Simulation summary

Within r²SCAN+rVV10, from the optical spectrum, NaZrSe2 (No. 166) is found to have a Drude plasma energy ħω_p of 3.73 eV.
Within r²SCAN, from the optical spectrum, Li6Rh7Al16 (No. 225) is found to have a Drude plasma energy ħω_p of 3.21 eV.
CaPdPtGe2 (No. 119) was studied in r²SCAN, from the optical spectrum, where its Drude plasma energy ħω_p equals 5.37 eV.
Within PBEsol, from the optical spectrum, LiCa2CuSb4 (No. 115) (wavelength: 633, thickness: 10) is found to have a Drude plasma energy ħω_p of 4.80 eV.
Within r²SCAN, from the optical spectrum, ScNiSi (No. 62) is found to have a Drude plasma energy ħω_p of 3.38 eV.
Within r²SCAN+rVV10, from the optical spectrum, Pt3CuBi8 (R-3) is found to have a Drude plasma energy ħω_p of 3.74 eV.
TaWB3 (Cmcm) (wavelength: 450, thickness: 10) was studied in PBEsol, from the optical spectrum, where its Drude plasma energy ħω_p equals 5.64 eV.
K2Au (No. 140) was studied in r²SCAN, from the optical spectrum, where its Drude plasma energy ħω_p equals 2.64 eV.